Simulation summary

* cubic HfPtCuIn (F-43m), (110) slab, 9.1 Å film: DFT-r2SCAN (remark: doubtful) electronic DOS in a window of about ±0.2 eV centered on the Fermi energy 0.487 states/eV per atom
* orthorhombic ScNbB3 (Cmcm), (001) slab, 6.2 Å film: DFT-HSE06 theoretical energy band gap 0.00 eV
* gupeiite (triiron silicide): DFT-PBEsol electronic DOS in a window of about ±0.4 eV centered on the Fermi energy 0.925 states/eV per atom, spin polarisation of the electronic states near the Fermi level 19.74 %, highest spin moment of any atom 2.485 μ_B [experiment: ordered moment = 2.23 μB (DO3, for Fe, D site, 8 nearest Fe neighbours, neutron diffraction)]
* tetragonal ZnAl (P4/mmm), (110) slab, 11.9 Å film: DFT (LDA) E_vac − E_F 4.65 eV
* monoclinic HfTa2TiO8 (Cm), neutral V_Ta (site 1 of 2), 36-atom cell, from the pure elements: SevenNet-0 (machine-learned potential) defect formation energy 0.65 eV
* L12 NbRu3, Pt_Ru, 1 in 24: DFT-PBEsol ΔE_sub -1.15 eV
* rhombohedral ScInO3 (R-3): MACE-MPA-0+D3(BJ) (machine-learned potential) V/N 13.2 A^3/atom
* InSiTe3, neutral V_In in a sheet, 30-atom cell: DFT (LDA) (remark: doubtful) theoretical largest E_g near the Fermi energy 0.735 eV
* rhombohedral BaMg2Ag2Ga2 (R-3m), In_Ga, 1 in 8: DFT-PBEsol ΔE_sub 0.10 eV
* tetragonal CoPdP (P4/nmm), (100) slab, 7.1 Å film: r2SCAN+rVV10 E_vac − E_F 4.88 eV
* orthorhombic Mg2LaPd (Cmcm): DFT-HSE06 electronic DOS in a window of about ±0.2 eV centered on the Fermi energy 0.477 states/eV per atom
* monoclinic In3Ga3STe5 (Cm): rVV10 electron effective mass 0.16 mₑ